Simulation summary

When an m-HfO₂ (1̄11) slab in vacuum (P21/c, 5 cation layers) (O → 2 F substitution, 2 per 44 Å² on each side) is calculated with r2SCAN+rVV10 (remark: the same calculation in HSE06 missed its lab check; the k-mesh can miss a band edge), the ionisation energy (from the bulk band edge, mean of both faces) is 8.32 eV.
We ran one-shot HSE06 on r2SCAN+rVV10 orbitals and geometries on an m-ZrO₂ (1̄01) slab in vacuum (P21/c, 8 cation layers) (35 Å² surface cell, 4 H₂O added to each of the top and bottom faces) (remark: not checked against measurements; some molecules are loosely bound and turn easily; sensitive to the arrangement of H; the k-mesh can miss a band edge) and found that its ionisation energy (mean of both faces) is 7.02 eV, its electron affinity (mean of both faces) is 1.63 eV and its calculated band gap (counting any surface states) is 5.39 eV.
When a free-standing (101) slab of tetragonal (P42/nmc) Hf₀.₅Zr₀.₅O₂ with 5 cation layers (indices based on a 3.6 × 3.6 × 5.2 Å unit cell, alternating Hf/Zr layers, 1 substitution(s) of 2 Cl for one O per 45 Å² on each side) is calculated with one-shot HSE06 on r2SCAN+rVV10 orbitals and geometries (remark: not checked against measurements; the k-mesh can miss a band edge), the ionisation energy (mean of both faces) is 8.52 eV, the electron affinity (mean of both faces) is 3.42 eV and the calculated band gap (counting any surface states) is 5.10 eV.